Calculated properties

crystal  system  method  remark  log10 k_des(200 °C) in s⁻¹  log10 k_des(300 °C) in s⁻¹  log10 k_des(400 °C) in s⁻¹
Al(MeCp) adsorbed on Al/Sc-terminated Al3Sc(111)  -  detailed balance with unit sticking on RPBE//rev-vdW-DF2  the same calculation in rev-vdW-DF2 missed its lab check on binding energies  4.5  6.6  8.0
adsorbed SiF2 on Si-terminated TaSi2(10-12)  -  detailed balance with unit sticking on optB88-vdW//rev-vdW-DF2  the same calculation in rev-vdW-DF2 missed its lab check on binding energies  -0.7  2.2  4.3
Rh(acetylacetonate)3 adsorbate on the Rh(111) slab  acac: acetylacetonate  detailed balance with unit sticking on rev-vdW-DF2  this method missed its lab check on binding energies  -4.0  0.6  3.9
HF adsorbate on a Si/Ti-terminated (131) slab of C54-type TiSi2 (bulk axes a < b < c)  -  detailed balance with unit sticking on RPBE//rev-vdW-DF2  the same calculation in rev-vdW-DF2 missed its lab check on binding energies  9.6  10.5  11.1
single-atom F adsorbate on the mixed Al+Co termination of CoAl(110)  -  detailed balance with unit sticking on RPBE//rev-vdW-DF2  the same calculation in rev-vdW-DF2 missed its lab check on binding energies  -29.8  -22.1  -16.7
PH3 on a tetragonal MoSi2(110) surface terminated by both Mo and Si atoms  -  detailed balance with unit sticking on rev-vdW-DF2  this method missed its lab check on binding energies  -0.1  2.6  4.4
adsorbed MoOF4 on Mo(321)  -  detailed balance with unit sticking on RPBE//rev-vdW-DF2  the same calculation in rev-vdW-DF2 missed its lab check on binding energies; some starts fell apart, so it may be short-lived  -11.0  -6.1  -2.6
WI3* on Si-terminated t-WSi2(112)  -  detailed balance with unit sticking on r2SCAN+rVV10//rev-vdW-DF2  the same calculation in rev-vdW-DF2 missed its lab check on binding energies  -45.5  -34.3  -26.5
CH2NH adsorbed on Ni/Si-terminated NiSi(010) (axes b < a < c)  -  detailed balance with unit sticking on RPBE//rev-vdW-DF2  the same calculation in rev-vdW-DF2 missed its lab check on binding energies  0.7  3.7  5.8
adsorbed CH3CH2OH on Ir(111)  -  detailed balance with unit sticking on optB88-vdW//rev-vdW-DF2  the same calculation in rev-vdW-DF2 missed its lab check on binding energies  8.4  9.8  10.7
adsorbed HCHO on Al-terminated RuAl(100)  -  detailed balance with unit sticking on r2SCAN+rVV10//rev-vdW-DF2  the same calculation in rev-vdW-DF2 missed its lab check on binding energies  -2.1  1.2  3.5
adsorbed CH4 on Ni(111)  -  detailed balance with unit sticking on rev-vdW-DF2  this method missed its lab check on binding energies  11.5  11.5  11.5
CH3CHO on δ-Ni2Si(100), Ni-terminated, in the b < a < c axis setting  -  detailed balance with unit sticking on optB88-vdW//rev-vdW-DF2  the same calculation in rev-vdW-DF2 missed its lab check on binding energies  6.8  8.4  9.5
adsorbed WOI2 on W(110)  -  detailed balance with unit sticking on RPBE//rev-vdW-DF2  the same calculation in rev-vdW-DF2 missed its lab check on binding energies; some starts fell apart, so it may be short-lived  -26.3  -18.5  -13.0
NO adsorbed on Si-terminated PtSi(011) (axes b < a < c)  -  detailed balance with unit sticking on rev-vdW-DF2  this method missed its lab check on binding energies  2.3  4.8  6.6
SiH4 adsorbed on Co/Si-terminated CoSi(100)  -  detailed balance with unit sticking on rev-vdW-DF2  this method missed its lab check on binding energies  4.8  6.7  8.0
Ru(EtCp)2 adsorbed on Ru(10-15)  -  detailed balance with unit sticking on optB88-vdW//rev-vdW-DF2  the same calculation in rev-vdW-DF2 missed its lab check on binding energies  -14.6  -9.0  -5.1
CH2NH on Al/Ni-terminated NiAl(110)  -  detailed balance with unit sticking on optB88-vdW//rev-vdW-DF2  the same calculation in rev-vdW-DF2 missed its lab check on binding energies  5.6  7.7  9.2
CH3C(CH2)CH3 adsorbed on Ru/Si-terminated CsCl-type RuSi(110)  -  detailed balance with unit sticking on optB88-vdW//rev-vdW-DF2  the same calculation in rev-vdW-DF2 missed its lab check on binding energies  9.1  10.5  11.4
SiH3Cl on Co/Si-terminated CoSi2(110)  -  detailed balance with unit sticking on r2SCAN+rVV10//rev-vdW-DF2  the same calculation in rev-vdW-DF2 missed its lab check on binding energies; some starts fell apart, so it may be short-lived  10.5  11.3  11.7
N2 adsorbed on Hf/N-terminated HfN(100)  -  detailed balance with unit sticking on r2SCAN+rVV10//rev-vdW-DF2  the same calculation in rev-vdW-DF2 missed its lab check on binding energies; the program warned about an electronic state  7.1  8.4  9.3
Al(N(CH3)2)2F(ads) on aluminum/rhodium-terminated RhAl(110)  -  detailed balance with unit sticking on rev-vdW-DF2  this method missed its lab check on binding energies  -8.8  -3.8  -0.4
Si-terminated TiSi(210) slab (bulk axes b < c < a) with adsorbed cyclic CH2CH2CH2CH2CH2CH2  -  detailed balance with unit sticking on r2SCAN+rVV10//rev-vdW-DF2  the same calculation in rev-vdW-DF2 missed its lab check on binding energies  9.5  10.5  11.2
MoOBr on β-Mo2N(001) with both Mo and N atoms in the terminating layer  -  detailed balance with unit sticking on r2SCAN+rVV10//rev-vdW-DF2  the same calculation in rev-vdW-DF2 missed its lab check on binding energies  -43.8  -32.9  -25.3
CH3(ads) on HfSi(210) (Si-term., b < c < a)  -  detailed balance with unit sticking on rev-vdW-DF2  this method missed its lab check on binding energies  -3.1  0.3  2.7